Computed values

β-Si₃N₄, magnesium at the silicon position adjacent to oxygen at the nitrogen position, charge 0, spin 1/2, on the N site with 3 Si at a mean 1.74 Å, about C1 symmetry, nucleus: N with 3 Si at 1.74 to 1.77 Å, 2.85 Å from the atom with the most spin | DD-PBE0 on HSE06 geometries | isotropic ¹⁴N hfcc 6.34 MHz | dipolar hyperfine coupling T of ¹⁴N (A∥ = A_iso + 2T) 5.14 MHz | ¹⁴N nuclear quadrupole coupling constant -1.44 MHz | spin density integrated over the atom's Voronoi cell 0.089 electrons